Calculated properties

Compound	Symmetry	System	Theory	Cell volume per atom [Å³ per atom]
Bi<sub>2</sub>Po<sub>2</sub>S	R-3m, rhombohedral	-	r2SCAN+rVV10	33.0
Sr<sub>7</sub>W<sub>4</sub>O<sub>19</sub>	C2/m, monoclinic	non-spin-polarized	r2SCAN meta-GGA	13.2
Ti<sub>4</sub>Ru<sub>5</sub>Sb<sub>2</sub>	P-3m1, trigonal	-	r2SCAN meta-GGA	16.0
BaCd2P2	P-3m1	-	r2SCAN+rVV10	25.4
BaIr2Si2	I4/mmm	-	DFT (PBEsol)	19.6
K<sub>2</sub>Hf<sub>3</sub>Se<sub>6</sub>	C2/m, monoclinic	-	r2SCAN+rVV10	26.4
LiZrPd2	P4/mmm	-	r2SCAN meta-GGA	16.3
palladium(II) oxychloride	I4<sub>1</sub>/amd, tetragonal	-	HSE06 hybrid DFT	20.2
Sr<sub>4</sub>Al<sub>6</sub>O<sub>13</sub>	I-43m, cubic	-	r2SCAN+rVV10	16.1
MgHfBi	P4/nmm, tetragonal	-	r2SCAN meta-GGA	23.9
CuZnCl3	R-3c	-	r2SCAN+rVV10	19.1
Na<sub>2</sub>SbAsSe<sub>4</sub>	P1, triclinic	-	r2SCAN+rVV10	26.5